DFT results

formula; space group; functional; largest on-site spin moment [Bohr magnetons]
Hf3Cr3B; Fd-3m; GGA-PBE; 0.930